First-principles data

## Mg diffusion along the Σ19 (331)[1-10] symmetric tilt grain boundary in fcc Al
RPBE results
remark: the same calculation in r2SCAN missed its lab check
migration energy of the Mg–vacancy pair on Al sites along [1-10]: 0.77 eV
migration energy of the Mg–vacancy pair on Al sites along [11-6]: 1.01 eV

## a-InGaZnO (In:Ga:Zn = 10:1:1), In atom (bonded to 6 O; 3.91 Å from the defect) at an O vacancy with one H 3.1 Å away (charge -1; as H on metal; the missing O was bonded to 4 In; the metals nearest to the vacant site are In at 1.7 Å, In at 1.9 Å, In at 2.2 Å, In at 3.1 Å and In at 3.7 Å)
r²SCAN results
remark: such values missed their lab check, which had only other elements; a learned potential made the glass; it may ionize in a larger cell; metals trap two of the electrons, and in HSE06 such forms are almost never as stable as charge +1
QCC C_Q for In-115: 173 MHz
asymmetry parameter of the nuclear quadrupole interaction: 0.70

## β-Ga₂O₃, calcium–tin defect pair (Ca_Ga–Sn_Ga), charge +1, spin 1/2, on the Ga site with 6 O at a mean 2.00 Å and the Ga site with 6 O at a mean 2.00 Å, about C1 symmetry, nucleus: Ga with 4 O at 1.81 to 1.90 Å, 1.9 Å from the atom with the most spin
DD-PBE0 on HSE06 geometries results
remark: the isotropic part lacks core polarization
A_iso(⁶⁹Ga): -73.9 MHz
b(⁶⁹Ga) (axial hf term, A∥ = a + 2b): 1.96 MHz

## diamond cubic Si (Fd-3m), gold–sodium defect pair (Au_Si–Naᵢ), total magnetization (μB): 1 for q = +1, 0 for q = 0
r²SCAN results
remark: the spin is unsure; such energies were too low in their lab check
vertical luminescence energy for conduction-band electron capture, initial defect charge +1: 0.52 eV
vertical hole photoionization energy of the defect in charge state +1: 0.25 eV

## (0001) surface of ruthenium with every fcc hollow occupied by one hydrogen atom, N atom (in C12H33HfN4, which has no bond to the surface; bonded to H, 2 C and Hf) of reacted Hf(NEtMe)4 (turned into C12H33HfN4 (with H from the slab, with no bond to the surface)), adsorbed at an areal density of 0.63/nm²
PBEsol ΔSCF on r²SCAN+rVV10 geometries results
remark: its lab check passed, but had no case like this; other products may be lower; the hole is probably overscreened in this small cell
EB(N 1s) (EF = 0, calibrated to one experimental line): 400.49 eV

## NH₃* → NH₂* + H* on EtCp-precovered Rh(211) (1.7 EtCp/nm²), slab area 1.78 × 10⁻¹⁴ cm² per cell
harmonic transition-state theory on optB88-vdW//rev-vdW-DF2 results
remark: the same calculation in rev-vdW-DF2 missed its lab check on clean surfaces' barriers
log10 of the forward rate constant in s⁻¹ at 200 °C: 3.2
log10 of the forward rate constant in s⁻¹ at 300 °C: 4.7
log10 of the forward rate constant in s⁻¹ at 400 °C: 5.8
common logarithm of the rate constant of the back reaction in s⁻¹ per site, at 300 °C and unit coverages: 1.3

## OH-terminated amorphous SiO₂ (4.1 OH nm⁻²), band of the bend of OH bonded to Si (mixed with the motion of the slab's own bonds; the 3rd highest in wavenumber of 3 such; one mode per cell) at the reacting site before the step O-H* + Si(nPr)(OMe)3 → O-Si(OMe)3* + C3H8, computational cell 1.5 nm² in area
rev-vdW-DF2 results
remark: not checked against measurements; one small patch, and a learned potential made the glass; less sure, as it couples to atoms that were held
IR intensity per cell with the field normal to the surface: 15 km/mol

## the aqueous oxidation of the In-P bond of In(OH)2(H2O)-PH2 (a cluster model of InP) by H2O2, 2 further explicit waters, etchant at 1 mol/L, multistep oxidation
r²SCAN-D4/SMD//B3LYP-D4 results
remark: this method missed its lab check; the change with temperature is unreliable; B3LYP-D4 and ωB97M-V disagree, so the saddle may be misplaced; the metal has fewer neighbors than in many solids, so may react far more easily than its film; the metal may hold too few waters; ωB97M-V's barriers on metals are below measured ones
log10(k_Eyring/s⁻¹) per bond at 80 °C with 1 mol/L etchant: 2.5